TiHf2NbO8 [Cmmm] / MACE-MPA-0 (machine-learned potential) / formation energy: -3.28 eV/atom
ScTiSi [P4/nmm, tetragonal] / r2SCAN+rVV10 (remark: doubtful: it includes the strain energy of another functional's geometry) / formation energy: -0.75 eV/atom
Hf4CuZn3 [P4/mmm] / PET-OMAD-S (machine-learned potential) / formation energy: -0.20 eV/atom
CoCu4 [R-3m, rhombohedral] / r²SCAN / formation energy: 0.05 eV/atom
TiIrGe [Pnma, orthorhombic] / HSE06 (remark: doubtful: it includes the strain energy of another functional's geometry) / formation energy: -0.85 eV/atom
YHBrI [P-3m1, trigonal] / r2SCAN+D3(BJ) / formation energy: -1.75 eV/atom
Y4Se3STe2 [C2, monoclinic] / r²SCAN / formation energy: -2.08 eV/atom
Ti3Pt3Ge2Si [Imm2, orthorhombic] / HSE06 (remark: doubtful: it includes the strain energy of another functional's geometry) / formation energy: -1.07 eV/atom
ZnSbI [Cmcm, orthorhombic], 2D sheet, 1 monolayer / r2SCAN+D3(BJ) / formation energy: -0.44 eV/atom
Ni5AlSeS [Cmcm, orthorhombic] / rev-vdW-DF2 / formation energy: -0.47 eV/atom
Sr2SnO4 [Cmce, orthorhombic] / MACE-MPA-0 (machine-learned potential) / formation energy: -2.54 eV/atom
BaSbP2 [C2/m] / HSE06 (remark: doubtful: it includes the strain energy of another functional's geometry) / formation energy: -0.66 eV/atom
NbPdSi [P-62m] / r²SCAN / formation energy: -0.65 eV/atom
Li2UBr6 [C2/m, monoclinic] / HSE06 (remark: doubtful: it includes the strain energy of another functional's geometry) / formation energy: -1.77 eV/atom
LaNdNi4Ge2Sb2 [Imma, orthorhombic] / vdW-DF2 (remark: doubtful: it includes the strain energy of another functional's geometry) / formation energy: -0.45 eV/atom
ZrTi6Sn4 [R-3m, rhombohedral] / LDA (remark: doubtful: it includes the strain energy of another functional's geometry) / formation energy: -0.45 eV/atom
NaTmS2 [R-3m, rhombohedral] / MACE-MPA-0 (machine-learned potential) / formation energy: -1.87 eV/atom
Ba2RhPdGa [P4/nmm, tetragonal] / vdW-DF2 (remark: doubtful: it includes the strain energy of another functional's geometry) / formation energy: -0.71 eV/atom
Sr3Ga2O6 [I4/mmm, tetragonal] / MS1 (remark: doubtful: it includes the strain energy of another functional's geometry) / formation energy: -2.50 eV/atom
In2GaAlO6 [R-3] / r²SCAN / formation energy: -2.21 eV/atom
Ca2Au3Zn6 [P-62m, hexagonal] / PET-OMat-S (machine-learned potential) / formation energy: -0.42 eV/atom
SnGeSe2 [P21/m, monoclinic] / HSE06 (remark: doubtful: it includes the strain energy of another functional's geometry) / formation energy: -0.31 eV/atom
Zr2TiPd3GeSi2 [Imm2] / r²SCAN / formation energy: -0.79 eV/atom
ZnCd4S3Se2 [Immm, orthorhombic] / MACE-MPA-0 (machine-learned potential) / formation energy: -0.47 eV/atom